First-principles data

## Hf2TaZn6 (P6/mmm, No. 191)
r2SCAN results
ΔHf: -0.18 eV atom⁻¹

## Ba2Ag4InSn3 (P-4m2, No. 115)
r2SCAN results
ΔHf: -0.41 eV atom⁻¹

## Mn3Co2 (R-3m, No. 166)
r2SCAN results
ΔHf: -0.13 eV atom⁻¹

## Ba2Pd4Ge3As (P-4m2, No. 115)
r2SCAN results
ΔHf: -0.72 eV atom⁻¹

## K2NaAgF6 (Fm-3m, No. 225)
r2SCAN results
ΔHf: -2.35 eV atom⁻¹

## Sr3EuHf4O12 (Pm)
r2SCAN results
ΔHf: -3.64 eV atom⁻¹

## Ti6FePd (C2/m, No. 12)
r2SCAN results
ΔHf: -0.12 eV atom⁻¹

## YScCo2Ga (Imm2, No. 44)
r2SCAN results
ΔHf: -0.33 eV atom⁻¹

## Y3Sc2 (C2/c, No. 15)
r2SCAN results
ΔHf: 0.04 eV atom⁻¹

## Nb3CoAl3Si2 (P-62m)
r2SCAN results
ΔHf: -0.51 eV atom⁻¹

## Y2TaB6 (P6/mmm, No. 191)
r2SCAN results
ΔHf: -0.71 eV atom⁻¹

## BiNb3(PO4)6 (R3, No. 146)
r2SCAN results
ΔHf: -2.50 eV atom⁻¹

## NaPdF6 (R-3, No. 148)
r2SCAN results
ΔHf: -1.71 eV atom⁻¹

## CsKNpS3 (C2/c)
r2SCAN+rVV10 results
ΔHf: -1.64 eV atom⁻¹

## Rh4InAs3 (Imm2, No. 44)
r2SCAN results
ΔHf: -0.55 eV atom⁻¹

## La2Cu4AgAl3 (P-4m2)
r2SCAN results
ΔHf: -0.31 eV atom⁻¹